Calculations on GeTiO4 (Cmmm, no. 65) with DFT-PBEsol (remark: without LO-TO splitting) yield a highest Γ-point phonon frequency of 808 cm^-1.

Calculations on SnCdSe2 (P4/mmm) (+2.4% uniaxial strain along [001], other dimensions held) with PET-OMAD-S (machine-learned potential) yield a strain energy of 4.621 meV atom⁻¹ and an applied uniaxial stress (σ > 0 for tension) of 2.416 GPa.